First-principles data

magnesium ditelluride (space group P-421m, #113) by rev-vdW-DF2 => calculated difference between the minimum direct gap and the fundamental band gap of the freestanding monolayer 0.44 eV, depth of the highest occupied state below the vacuum level in an isolated layer 5.61 eV, vacuum level difference across the freestanding monolayer 0.00 eV, calculated band gap shift of the free-standing single layer relative to the bulk 0.32 eV, net sheet magnetisation of a free-standing layer 0 μB per nm²
Li2OsO3 (space group C2/m, #12) by r2SCAN meta-GGA => V/N 8.6 A^3/atom